First-principles data

When a neutral silicon vacancy (next to 1 C) in GeSi6C (Amm2) (64-atom simulation cell, with respect to the elemental phases) is calculated with r2SCAN, the energy of formation is 2.12 eV.
When a neutral arsenic self-interstitial in InGa6AsSb6 (P1) (42-atom simulation cell, with respect to the elemental phases) is calculated with PBEsol+D3(BJ) (remark: doubtful: it includes the strain energy of another functional's geometry), the energy of formation is 1.63 eV.
When neutral antisite arsenic on the aluminum sublattice (next to 4 As) in In3Al3P2As4 (C222) (24-atom simulation cell, with respect to the elemental phases) is calculated with rev-vdW-DF2 (remark: doubtful: it includes the strain energy of another functional's geometry), the energy of formation is 2.49 eV.
We ran r2SCAN on a neutral aluminum self-interstitial in In4Al3P7 (R3m) (42-atom simulation cell, with respect to the elemental phases) and found that its energy of formation is 3.52 eV.
We ran rev-vdW-DF2 on a neutral silicon self-interstitial in BaSi2 (P4_332) (Si-rich limit, 24-atom supercell) (remark: doubtful: it includes the strain energy of another functional's geometry) and found that its energy of formation is 2.47 eV.
When a neutral platinum self-interstitial in SrLaPt2P2 (P6_3/mmc) (48-atom simulation cell, with respect to the elemental phases) is calculated with PBEsol, the energy of formation is 1.02 eV.
When neutral antisite nickel on the copper sublattice (4-fold site) in Sr2Cu3NiAs4 (P-4m2) (30-atom simulation cell, with respect to the elemental phases) is calculated with SevenNet-0 (machine-learned potential), the energy of formation is 0.01 eV.
When a neutral palladium self-interstitial in YPt2Pd (P4/mmm) (32-atom simulation cell, with respect to the elemental phases) is calculated with PET-OMat-S (machine-learned potential), the energy of formation is 2.20 eV.
We ran MACE-MPA-0 (machine-learned potential) on a neutral yttrium vacancy (next to 5 Bi and 1 Se) in Y5Bi4Se (I4/m) (30-atom simulation cell, with respect to the elemental phases) and found that its energy of formation is 2.54 eV.
We ran LDA on a neutral In-on-Sc antisite (site 3 of 3) in Sc3InN4 (Cmmm) (32-atom cell, from the pure elements) (remark: doubtful: it includes the strain energy of another functional's geometry) and found that its energy of formation is 4.69 eV.
We ran SevenNet-0 (machine-learned potential) on a neutral Zn vacancy in TaPd9Zn2 (P4/mmm) (48-atom cell, from the pure elements) and found that its energy of formation is 2.21 eV.
We ran PET-OMAD-S (machine-learned potential) on a neutral platinum vacancy in LaRh2PtB (P4/mmm) (30-atom simulation cell, with respect to the elemental phases) and found that its energy of formation is 0.54 eV.
We ran LDA on a neutral K vacancy in KNaS (P4/nmm) (24-atom cell, from the pure elements) (remark: doubtful: it includes the strain energy of another functional's geometry) and found that its energy of formation is 3.19 eV.
We ran PBEsol on a neutral hafnium vacancy (next to 6 C) in Hf3AlCN (P-3m1) (48-atom simulation cell, with respect to the elemental phases) and found that its energy of formation is 7.99 eV.
We ran PBEsol on a neutral silicon vacancy in ZrFe10Si2 (C2/m) (26-atom simulation cell, with respect to the elemental phases) (remark: doubtful: it relaxed to a cell whose proportions differ from the given one's by over 8%) and found that its energy of formation is 3.58 eV.
When a neutral tellurium vacancy (next to 2 Ca, 3 Sn and 1 Sr) in SrCaSn2Te4 (P2/m) (32-atom simulation cell, with respect to the elemental phases) is calculated with HSE06 (remark: doubtful: it includes the strain energy of another functional's geometry), the energy of formation is 2.96 eV.
When neutral antisite manganese on the platinum sublattice (site 3 of 3) in MnPt5 (C2/m) (Mn-rich limit, 36-atom supercell) is calculated with r2SCAN, the energy of formation is -1.75 eV.
When a neutral interstitial hydrogen atom in Ba2Pd3AgSb4 (P-4m2) (30-atom simulation cell, with respect to the elemental phases) is calculated with optB88-vdW (remark: doubtful: it includes the strain energy of another functional's geometry), the energy of formation is 0.43 eV.
We ran r2SCAN on neutral antisite palladium on the silver sublattice in Pd2AgZn (Fm-3m) (32-atom simulation cell, with respect to the elemental phases) and found that its energy of formation is 0.00 eV.
We ran r2SCAN on neutral antisite gold on the cesium sublattice in CsK3Au2Sb2 (Pm) (32-atom simulation cell, with respect to the elemental phases) and found that its energy of formation is 1.10 eV.
We ran TM on neutral antisite copper on the silicon sublattice in Cu2PdSiTe4 (I-42m) (32-atom simulation cell, with respect to the elemental phases) (remark: doubtful: it includes the strain energy of another functional's geometry) and found that its energy of formation is 0.65 eV.
We ran r2SCAN+rVV10 on neutral antisite cobalt on the niobium sublattice in Nb4CoAs (P4/mcc) (24-atom simulation cell, with respect to the elemental phases) and found that its energy of formation is 1.82 eV.
We ran HSE06+D3(BJ) on neutral antisite tellurium on the indium sublattice (6-fold site) in In2Sb2SeTe5 (Cm) (30-atom simulation cell, with respect to the elemental phases) (remark: doubtful: it includes the strain energy of another functional's geometry) and found that its energy of formation is 1.43 eV.
We ran LAK on a neutral indium vacancy in a sheet of InSiS3 (30-atom simulation cell, with respect to the elemental phases) (remark: doubtful: it includes the strain energy of another functional's geometry) and found that its energy of formation is 2.29 eV.
We ran PBEsol on a neutral scandium vacancy in LaSc2Ga2 (I4/mmm) (25-atom simulation cell, with respect to the elemental phases) and found that its energy of formation is 1.89 eV.
When a neutral Cu interstitial in In3GaTe2Se2 (Pm) (32-atom cell, from the pure elements) is calculated with rVV10 (remark: doubtful), the energy of formation is 1.09 eV.
When a neutral tin vacancy in Sc3SnO (Pm-3m) (35-atom simulation cell, with respect to the elemental phases) is calculated with r2SCAN, the energy of formation is 3.03 eV.
When a neutral zirconium vacancy in Zr2Ru3PdSi3 (Amm2) (36-atom simulation cell, with respect to the elemental phases) is calculated with r2SCAN+SOC (remark: doubtful: it includes the strain energy of another functional's geometry), the energy of formation is 3.29 eV.
When a neutral zirconium self-interstitial in Zr3V2Ge3 (P6_3/mcm) (32-atom simulation cell, with respect to the elemental phases) is calculated with LDA (remark: doubtful: it includes the strain energy of another functional's geometry), the energy of formation is 2.50 eV.
When a neutral Zn interstitial in CsCdZn3As3 (Pmm2) (32-atom cell, from the pure elements) is calculated with LDA (remark: doubtful: it includes the strain energy of another functional's geometry), the energy of formation is 1.32 eV.
We ran PBEsol on a neutral cadmium vacancy in CdAs2 (Pna2_1) (Cd-rich limit, 24-atom supercell) and found that its energy of formation is 2.12 eV.
When neutral antisite sulfur on the platinum sublattice (site 2 of 2) in HfSnPt2S8 (P1) (24-atom simulation cell, with respect to the elemental phases) is calculated with rVV10, the energy of formation is 2.49 eV.